First-principles data

| formula | symmetry | case | functional | remark | result |
|---|---|---|---|---|---|
| rutile GeO2 | P42/mnm | C on Ge's site | hybrid DFT (HSE06) | this charge state isn't settled | C–O nearest-neighbour bond length for charge 0 1.28 Å; C off-site displacement, q = 0 1.05 Å |
| cubic Dy₂O₃ | - | C-on-Dy substitution, on the 24d site with 6 O neighbours at a mean 2.28 Å | DD-RSH-CAM | - | C–O nearest-neighbour bond length for charge +1 1.26 Å; C off-site displacement, q = +1 1.19 Å; C–O nearest-neighbour bond length for charge -1 1.29 Å; C off-site displacement, q = -1 1.73 Å; C–O nearest-neighbour bond length for charge -3 1.47 Å; C off-site displacement, q = -3 2.22 Å |
| hexagonal La2O3 | P-3m1 | interstitial C | DD-RSH-CAM | - | C–O nearest-neighbour bond length for charge +4 1.26 Å; C–O nearest-neighbour bond length for charge +2 1.25 Å; C–O nearest-neighbour bond length for charge 0 1.30 Å; C–O nearest-neighbour bond length for charge -1 1.36 Å; C–O nearest-neighbour bond length for charge -2 1.38 Å |
| bixbyite In2O3 | Ia-3 | interstitial C | hybrid DFT (HSE06) | this charge state isn't settled | C–O nearest-neighbour bond length for charge +4 1.27 Å; C–O nearest-neighbour bond length for charge +2 1.29 Å |
| cubic O₃Sc₂ | Ia3̄ | C-on-O substitution | hybrid DFT (HSE06) | this charge state isn't settled | C–O nearest-neighbour bond length for charge +1 1.43 Å; C off-site displacement, q = +1 0.78 Å; C–Sc nearest-neighbour bond length for charge -1 2.11 Å; C off-site displacement, q = -1 0.11 Å; C–Sc nearest-neighbour bond length for charge -2 2.04 Å; C off-site displacement, q = -2 0.07 Å |
| alpha-Ga₂O₃ | R3̄c | C-on-O substitution | DD-RSH-CAM | - | C–O nearest-neighbour bond length for charge +4 1.31 Å; C off-site displacement, q = +4 1.53 Å; C–O nearest-neighbour bond length for charge +2 1.46 Å; C off-site displacement, q = +2 1.19 Å; C–Ga nearest-neighbour bond length for charge -1 1.94 Å; C off-site displacement, q = -1 0.02 Å |
| tetragonal BaTiO3 | P4mm | C on O's site, on the 2c site with 2 Ti neighbours at a mean 1.99 Å | DD-RSH-CAM | the perfect host is probably unstable at 0 K | C–O nearest-neighbour bond length for charge +4 1.26 Å; C off-site displacement, q = +4 0.93 Å; C–Ti nearest-neighbour bond length for charge -2 1.88 Å; C off-site displacement, q = -2 0.03 Å |
| cassiterite (O₂Sn) | - | C-on-Sn substitution | hybrid DFT (HSE06) | - | C–O nearest-neighbour bond length for charge +1 1.29 Å; C off-site displacement, q = +1 1.23 Å; C–O nearest-neighbour bond length for charge 0 1.29 Å; C off-site displacement, q = 0 1.22 Å |